Simulation summary

Formula & System & Method & Remark & ¹¹⁵In quadrupolar coupling constant C_Q [MHz] & EFG asymmetry parameter η \\
\hline
amorphous In-Ga-Zn oxide (In:Ga:Zn = 10:1:1) & In atom (bonded to 5 O; 2.89 Å from the defect) (the higher in coupling of 2 such) at interstitial H (charge -1; as H on metal; nearest metals In at 1.8 Å, Ga at 2.3 Å, In at 2.9 Å, In at 2.9 Å and In at 3.7 Å) & DFT-r2SCAN & such values missed their lab check, which had only other elements; a learned potential made the glass; usually not the lowest form at this charge; the sign means little, as η is near 1 & -209 & 0.92 \\